Calculated properties

| formula | space group | method | DOS at the Fermi level [per eV per atom] |
|---|---|---|---|
| orthorhombic BaCu<sub>2</sub>Si | Cmcm | DFT-r2SCAN | 0.46 |